{"compound": "gaseous Ti(OMe)4(OH2)", "system": "name: aquatetramethoxotitanium", "method": "ωB97M-V//ωB97X-D3(BJ)", "titanium 3d content of the orbital containing the added electron in the fragmented negative ion [%]": 82, "oxygen 2p content of the orbital containing the added electron in the fragmented negative ion [%]": 7, "excess-electron orbital weight outside the occupied shells of the isolated atoms (dissociated anion) [%]": 8, "root-mean-square radius of the orbital occupied by the excess electron in the dissociated anion [Å]": 1.1}